DFT results

DFT-PBE predicts that Li2PtCd (F-43m) has a bulk elastic modulus of 66 GPa. optB86b-vdW predicts that WRu3O8 (P2/m) (+3% (001) biaxial strain) (remark: doubtful: the average over energy may be far from the value at the Fermi level itself, and can even change the other way) has an average DOS within approximately ±0.4 eV of the Fermi level of 0.641 states/eV per atom. DFT-PBEsol predicts that orthorhombic zinc germanium nitride (-3% (001) biaxial strain) (remark: doubtful) has an out-of-plane strain ε⊥ for the (001) orientation of 1.565 %. DFT-PBEsol gives Hf3C2 (P6_3/mmc) (P = 3 GPa) an average DOS within approximately ±0.2 eV of the Fermi level of 0.259 states/eV per atom.